atomic Re on a single ZrS2 sheet (1T polytype, isolated adatom) by HSE06+D3(BJ)//r2SCAN+rVV10 (remark: the same calculation in r2SCAN+rVV10 missed its lab check on metal adatoms) -> adatom binding energy relative to the free atom (negative = bound) -4.042 eV